First-principles data

r²SCAN predicts that Hf segregated at the Σ3 (112)[1-10] symmetric tilt grain boundary in fcc Rh (most stable site, one solute atom per 0.71 nm²) has a distance from the Hf solute to the nearest Rh atom of 2.63 angstrom, a Bader charge of the hafnium solute of 1.82 e and an atomic volume of the Hf solute (Voronoi) of 15.9 Å^3.